{"formula": "Ag3Cu2Al5", "sg": "Cm", "xc": "r2SCAN+SOC", "DOS near EF (about ±0.4 eV) [states/eV per atom]": 0.248}
{"formula": "Pd3In", "sg": "Pm-3m", "case": "substitutional chromium on the indium site (Cr(In)), 1 in 8", "xc": "v2-sregTM", "remark": "doubtful", "M_tot per cell [μB]": 2.283}